Calculations on an O atom (bonded to 2 In and 1 Ga; 3.69 Å from the defect) at interstitial H (charge +1; as a hydroxyl; nearest metals Ga at 2.3 Å, Ga at 2.6 Å, In at 2.6 Å, In at 3.0 Å and Ga at 3.0 Å) in amorphous indium gallium zinc oxide with an atomic ratio of In:Ga:Zn = 2:3:1 with HSE06 on r2SCAN geometries (remark: such values missed their lab check; a learned potential made the glass) yield a ¹⁷O quadrupole coupling constant (C_Q) of 5.67 MHz. Calculations on an O atom (bonded to 2 In and 2 Zn; 3.36 Å from the defect) at an O vacancy (charge +2; the missing O was bonded to 3 In and 1 Zn; nearest metals In at 2.2 Å, Zn at 2.4 Å, In at 2.4 Å, In at 2.5 Å and Zn at 2.8 Å) in amorphous In-Ga-Zn oxide (In:Ga:Zn = 2:1:3) with LAK on r2SCAN geometries (remark: such values missed their lab check; a learned potential made the glass) yield a ¹⁷O quadrupole coupling constant (C_Q) of -2.00 MHz.